Simulation summary

formula & space group & theory & result \\
\hline
CaGeS2 & P21/m & r2SCAN+rVV10 & electron occupation of the 4s subshell per germanium atom 1.9; band center ε_4s − E$_{VBM}$ of occupied Ge states -6.74 eV; electron occupation of the 4p subshell per germanium atom 1.8; electron occupation of the 3p subshell per sulfur atom 4.9; band center ε_3p − E$_{VBM}$ of occupied S states -3.07 eV \\
barium tin oxide & Pnma, orthorhombic & r2SCAN meta-GGA & electron occupation of the 2p subshell per oxygen atom 5.1; band center ε_2p − E$_{VBM}$ of occupied O states -1.41 eV \\
Fe$_{5}$RhIr$_{6}$ & Cmmm, orthorhombic & r2SCAN meta-GGA & electron occupation of the 3d subshell per iron atom 6.5; E$_{F}$-referenced center of mass of the occupied Fe 3d partial DOS -3.64 eV; electron occupation of the 4d subshell per rhodium atom 8.2; E$_{F}$-referenced center of mass of the occupied Rh 4d partial DOS -3.07 eV; electron occupation of the 5d subshell per iridium atom 8.0; E$_{F}$-referenced center of mass of the occupied Ir 5d partial DOS -3.31 eV \\
Fe$_{3}$Co$_{4}$Ge & P4/mmm, tetragonal & r2SCAN meta-GGA & electron occupation of the 3d subshell per iron atom 6.6; E$_{F}$-referenced center of mass of the occupied Fe 3d partial DOS -3.67 eV; electron occupation of the 3d subshell per cobalt atom 7.8; E$_{F}$-referenced center of mass of the occupied Co 3d partial DOS -2.87 eV; electron occupation of the 4s subshell per germanium atom 1.5; E$_{F}$-referenced center of mass of the occupied Ge 4s partial DOS -10.23 eV \\
La$_{3}$CBi & Cmmm, orthorhombic & r2SCAN+rVV10 & electron occupation of the 5d subshell per lanthanum atom 2.1; electron occupation of the 4f subshell per lanthanum atom 0.2; E$_{F}$-referenced center of mass of the occupied La 4f partial DOS -1.59 eV; electron occupation of the 2p subshell per carbon atom 3.1; E$_{F}$-referenced center of mass of the occupied C 2p partial DOS -1.91 eV; electron occupation of the 6s subshell per bismuth atom 1.6 \\
Ba$_{2}$MgTeO$_{6}$ & Fm$\bar{3}$m, cubic & r2SCAN meta-GGA & electron occupation of the 2p subshell per oxygen atom 5.3; band center ε_2p − E$_{VBM}$ of occupied O states -1.92 eV \\
ZrMnCoP$_{2}$ & I$\bar{4}$m2, tetragonal & r2SCAN meta-GGA & electron occupation of the 4d subshell per zirconium atom 3.2; E$_{F}$-referenced center of mass of the occupied Zr 4d partial DOS -3.31 eV; electron occupation of the 3d subshell per manganese atom 6.2; E$_{F}$-referenced center of mass of the occupied Mn 3d partial DOS -2.10 eV; electron occupation of the 3d subshell per cobalt atom 8.0; E$_{F}$-referenced center of mass of the occupied Co 3d partial DOS -2.59 eV \\
Pd$_{4}$Cu$_{2}$Ag$_{3}$ & C2/m, monoclinic & r2SCAN meta-GGA & electron occupation of the 4d subshell per palladium atom 9.5; E$_{F}$-referenced center of mass of the occupied Pd 4d partial DOS -2.19 eV; electron occupation of the 3d subshell per copper atom 9.8; E$_{F}$-referenced center of mass of the occupied Cu 3d partial DOS -1.98 eV; electron occupation of the 4d subshell per silver atom 9.8; E$_{F}$-referenced center of mass of the occupied Ag 4d partial DOS -4.47 eV \\
Cu$_{2}$CrTi$_{3}$(PO$_{4}$)$_{6}$ & P1, triclinic & r2SCAN+U & electron occupation of the 3d subshell per copper atom 9.5; E$_{F}$-referenced center of mass of the occupied Cu 3d partial DOS -2.80 eV; electron occupation of the 3d subshell per chromium atom 4.0; E$_{F}$-referenced center of mass of the occupied Cr 3d partial DOS -3.21 eV; electron occupation of the 3d subshell per titanium atom 1.9; E$_{F}$-referenced center of mass of the occupied Ti 3d partial DOS -5.78 eV \\
Pd6ZnAs2 & C2/m & r2SCAN meta-GGA & electron occupation of the 4d subshell per palladium atom 9.3; E$_{F}$-referenced center of mass of the occupied Pd 4d partial DOS -2.89 eV; electron occupation of the 3d subshell per zinc atom 10; E$_{F}$-referenced center of mass of the occupied Zn 3d partial DOS -7.55 eV; electron occupation of the 4s subshell per arsenic atom 1.7; E$_{F}$-referenced center of mass of the occupied As 4s partial DOS -11.46 eV \\
Na$_{3}$PaU$_{2}$N$_{6}$ & C2/m, monoclinic & r2SCAN meta-GGA & electron occupation of the 6d subshell per protactinium atom 1.9; band center ε_6d − E$_{VBM}$ of occupied Pa states -3.52 eV; electron occupation of the 5f subshell per protactinium atom 1.5; band center ε_5f − E$_{VBM}$ of occupied Pa states -2.29 eV; electron occupation of the 6d subshell per uranium atom 1.8; band center ε_6d − E$_{VBM}$ of occupied U states -3.51 eV \\
CsRbNbF$_{6}$ & P$\bar{3}$1c, trigonal & r2SCAN meta-GGA & electron occupation of the 2p subshell per fluorine atom 5.6; band center ε_2p − E$_{VBM}$ of occupied F states -6.36 eV \\